{"compound": "otherwise H-covered 3C-SiC(001)-2×1", "system": "reaction C2H4(g) → C2H4* (addition to dangling bonds; one C atom bonds to the bare site) at a bare Si atom, H on an adjacent Si, 1.52 nm² surface cell", "method": "r2SCAN+rVV10", "d(C–Si) at the TS (bond formed) [Å]": 2.79, "lower bound on the imaginary mode frequency at the first-order saddle point [cm^-1]": 102}